Calculated properties

We ran PBEsol at r²SCAN's lattice on the nitrogen-vacancy pair (N_{O}–V_{Al}) in sapphire (aluminum(III) oxide) (charge -3, C1 symmetry) and found that its average N–Al bond length over 3 bonds to the defect N is 1.846 angstrom.
When Sc on Al's site next to interstitial N in wurtzite AlN (space group P63mc) (charge -3, Cs symmetry) is calculated with RPBE at r²SCAN's lattice, the ⟨d(N–Al)⟩ (defect N, 3 neighbors, 72-site cell, 1 k-point) is 1.953 angstrom.